Computed values

K3Cu3As2 in R-3m, -1.5% biaxial strain in the (0001) plane
functional: HSEsol
computed band gap: 2.05 eV

zinc-blende aluminium phosphide, [110], [001] shear strain component = +3.38%
functional: GFN1-xTB (tight binding)
lowest optical phonon at the zone centre (negative if imaginary): 359.2 cm⁻¹

MgCdHg3ZnTe6 in P1, uniaxial strain ε = +3.6% along [010]
functional: DFT-r2SCAN
volume: 34.3 Å³/atom

GeSi2N4 in P21/m, -3.6% (001) biaxial strain
functional: DFT-PBEsol
volume: 10.7 Å³/atom

ordered Mg0.2Cd0.8Se0.4Te0.6 in I-4m2, uniaxial strain ε = +0.75% along [110]
functional: PET-OMAD-S (machine-learned potential)
volume: 31.3 Å³/atom

AuAlO2 in R-3m
functional: SevenNet-0 (machine-learned potential)
volume: 11.5 Å³/atom

MgGa2PbO6 in R-3, pressurized to 3 GPa
functional: PET-OMat-S (machine-learned potential)
volume: 12.0 Å³/atom

ZnGeTi2O6 in R3
functional: DFT-r2SCAN
mean electron mass: 2.04 m_e